Computed values

Ge vacancy with added 3 H near the interface of pseudomorphic Si0.5Ge0.5 on Si(001), 3.5 angstroms inside the Si0.5Ge0.5 from interface 1 | HISS (remark: one site in one model; not checked against measurements) | binding energy (positive if bound) relative to 3 free H atoms (charge -1 before and after): 8.83 eV | binding energy (positive if bound) relative to 3 free H atoms (Fermi level at mid-gap of Si0.5Ge0.5): 8.89 eV | binding energy (positive if bound) relative to 3 free H atoms (Fermi level at the CBM of Si0.5Ge0.5): 8.52 eV
Si vacancy with added 3 H near the interface of HfO2/SiO2 on Si(001), 3.0 Å below the upper SiO2/Si(001) interface (interface 1), in the Si | HSE06 (remark: one site in one model; a nearby site is lower; a lower state of another sort isn't counted; not checked against measurements) | binding energy (positive if bound) relative to 3 free H atoms (charge +1 before and after): 9.40 eV | binding energy (positive if bound) relative to 3 free H atoms (charge 0 before and after): 9.28 eV | binding energy (positive if bound) relative to 3 free H atoms (charge -1 before and after): 8.97 eV | binding energy (positive if bound) relative to 3 free H atoms (Fermi level at the VBM of Si): 9.40 eV | binding energy (positive if bound) relative to 3 free H atoms (Fermi level at mid-gap of Si): 9.28 eV